First-principles data

With r2SCAN+rVV10 shifted to the HSE06 gap, we obtain for orthorhombic diantimony triselenide a refractive index at 589 nm for light polarized along a of 4.33, a refractive index n_b at 589 nm of 6.02 and an index of refraction along c at a wavelength of 589 nm of 5.58. Experiment gives it a refractive index of 4.939 (at 800 nm, crystalline state, ellipsometry) and a refractive index of 5.132 (at 633 nm, crystalline state, ellipsometry).
Calculations on Sr2Bi2Se5 [P-3m1] with r2SCAN shifted to the HSE06 gap + spin-orbit coupling yield an ordinary refractive index at 589 nm of 3.75 and an index of refraction along c at a wavelength of 589 nm of 3.56.